Within r2SCAN, rhombohedral W4Ti3 [#160] is found to have a N(E) within ~0.2 eV of EF of 0.931 states/eV per atom.

Within PBEsol, rhombohedral LuInS2 [#160] (constrained to the LuInSe2 lattice) (remark: without LO-TO splitting) is found to have a highest optical phonon frequency at Γ of 256 cm^-1.